Simulation summary

adsorbed Ir(c-CCHCHCHCH)(C2H4)2 on Ir(111) by rev-vdW-DF2 => nearest-neighbour distance from adsorbate Ir to surface Ir 2.58 angstrom, nearest-neighbour C_ads–Ir_surf distance 2.13 angstrom, d_max(Ir-C) within the adsorbate 2.21 angstrom, maximum C-C bond length within the adsorbate 1.50 angstrom